Compound  Symmetry  Case  experiment  Theory  Computed band gap E_g [eV]
SrAgBiS3 (strontium silver bismuth sulfide)  P2_1/m, #11  -  -  DFT (PBEsol)  1.12
Ca6GeO2Sn  P4/mmm, #123  1:1 superlattice  -  HSE12s  0.43
CsKNb2N4 (cesium potassium niobium nitride)  F-43m, #216  -  -  HSE06 hybrid DFT  2.64
SrIrRhB2 (strontium iridium rhodium boride)  F222, #22  1:1 superlattice  -  OFR2  0.00
ScInAl2Sb4 (scandium indium aluminum antimonide)  P3m1, #156  1:1 superlattice  -  HSE06 hybrid DFT  0.00
HfZrC2 (hafnium zirconium carbide)  P6_3/mmc, #194  -  -  r2SCAN meta-GGA  0.00
MgPb2SnSe2S2  P21/m  2 + 2 superlattice  -  HSE12  1.03
intermetallic Ta6WIr5  Cmmm, #65  -  -  HSE06 hybrid DFT  0.00
intermetallic PdAuSn8  C222, #21  1:1 superlattice  -  SCAN  0.00
B8 aluminum phosphide  -  -  AlP (zincblende, F-43m): band gap = 2.43 eV (300 K, indirect)  HSE06 hybrid DFT  0.00
CaTlSeBr  R3m  -  -  rev-vdW-DF2  2.25
AgN2P  I-42d, #122  -  -  rSCAN  2.39
CdSc2O  R-3m  -  -  DFT (PBEsol)  0.00
CdTiGa2  P4/mmm  -  -  PBEsol+DMFT  0.00
intermetallic NiAuCuIn  P4_2/mmc, #131  -  -  r2SCAN meta-GGA  0.00
InSb2Se  -  two-dimensional crystal, bilayer, 180° twist, Sb on top of Se  -  HSE06+D3(BJ)  0.00
AuAlS2 (gold aluminum sulfide)  P3m1, #156  -  -  DSH  2.36
TaIr5  C2/m  -  -  HSE06 hybrid DFT  0.00
intermetallic HfLi2Ag2Hg  Cm, #8  -  -  r2SCAN+SOC  0.00
Pb2CdSnSe2S2  Pm  3 + 3 superlattice  -  DFT-LDA  0.00
Y4O (yttrium oxide)  C2/c, #15  -  -  r2SCAN-L  0.00
O8Si2SnZr  I-4, #82  1:1 superlattice  -  DFT (PBEsol)  2.97
intermetallic FeCo2Zn  Fm-3m, #225  -  -  HISS  0.00
Ca2CdZnSe4 (calcium cadmium zinc selenide)  Pmm2, #25  -  -  SCAN0  3.40
Cs3Rb3Se5Te  P31m, #157  1:1 superlattice  -  WC  0.79
SSb2Se2  -  two-dimensional crystal, bilayer, 0° twist, Se atop S  -  r2SCAN+D3(BJ)  0.49
Ba2Au3Al4As (barium gold aluminum arsenide)  P-4m2, #115  -  -  DFT (PBEsol)  0.00
CoGe6NiPdPt3  Pm, #6  -  -  DFT (PBEsol)  0.00
intermetallic TaPd2Ni  I4/mmm, #139  -  -  r2SCAN+rVV10  0.00
AsNi2Se2  -  two-dimensional crystal, bilayer, 180° twist, Se on top of As  -  r2SCAN meta-GGA  0.00
Ge2SeTe  -  two-dimensional crystal, bilayer, 0° twist, Se atop Ge  -  HSE06 hybrid DFT  0.00
intermetallic MnCu  Pmmm, #47  1:1 superlattice  -  DFT (PBEsol)  0.00